First-principles data

An Al atom (bonded to 7 Ti at 2.72 to 2.90 Å, 1 Al at 2.74 Å and 1 Hf at 3.35 Å; bonded to the added Al; in the electrode's outer plane) at Al on Ti's site (in the electrode's outer plane) in a stack of Ti3AlC(001)/m-HfO2(001)/Ti3AlC(001) stack was studied in r2SCAN ΔSCF (remark: atoms' shifts narrowly missed their lab check; one small model of the interface; the stack's own moments are left out), where its core-level Al 2p binding energy (from the Fermi level, calibrated to one measured line) equals 71.75 eV.